{"formula": "Sc3Cu4Sn4", "sg": "Immm", "xc": "r2SCAN meta-GGA", "enthalpy of formation [eV/atom]": -0.43}
{"formula": "Cu2MgSnTe4", "sg": "Pmn2_1", "xc": "r²SCAN+rVV10", "enthalpy of formation [eV/atom]": -0.35}
{"formula": "MnAg3Au12", "sg": "P4/mmm", "xc": "r2SCAN meta-GGA", "enthalpy of formation [eV/atom]": -0.10}
{"formula": "FrAuUTe3", "sg": "Cmcm", "xc": "r²SCAN+rVV10", "enthalpy of formation [eV/atom]": -0.94}
{"formula": "Nb2RuZn3", "sg": "P63/mmc", "xc": "r2SCAN meta-GGA", "enthalpy of formation [eV/atom]": -0.17}
{"formula": "Pd2SeBr2", "sg": "I41/amd", "xc": "r²SCAN+rVV10", "enthalpy of formation [eV/atom]": -0.28}
{"formula": "Bi2NiTcO6", "sg": "P2_1/c", "xc": "r²SCAN+U", "enthalpy of formation [eV/atom]": -1.44}
{"formula": "iron(III) hydrogen pyrophosphate", "sg": "P2_1/c", "xc": "r²SCAN+U", "enthalpy of formation [eV/atom]": -2.13}
{"formula": "Ba4RhI3", "sg": "P2/c", "xc": "r²SCAN+rVV10", "enthalpy of formation [eV/atom]": -1.29}
{"formula": "NaZnIn(SO4)3", "sg": "R3c", "xc": "r2SCAN meta-GGA", "enthalpy of formation [eV/atom]": -1.66}
{"formula": "tetragonal iron chromite", "xc": "r²SCAN+U", "enthalpy of formation [eV/atom]": -2.17, "measured": "FeCr2O4 (chromite, Fd-3m): formation enthalpy = -1444.7 kJ/mol (298 K)"}
{"formula": "Li2Mg5H12", "sg": "C2/m", "xc": "r2SCAN meta-GGA", "enthalpy of formation [eV/atom]": -0.24}